Simulation summary

[transition-state theory on rev-vdW-DF2//r2SCAN+rVV10] a-TiO₂ slab with 4.1 surface OH per nm², HfCl4 adsorbed on a full inhibitor layer of ethanol (bound by EtOH + OH* → C2H5O* + H2O; 4.1 per nm²), less one molecule per cell,, 10 Pa gas pressure, 1.46 nm² cell (remark: not checked against measurements; one patch of a glass that a learned potential made; with estimated vibrations): log10(equilibrium coverage) of the molecularly adsorbed species at 250 °C, as a fraction of sites and with reactions neglected = 0.0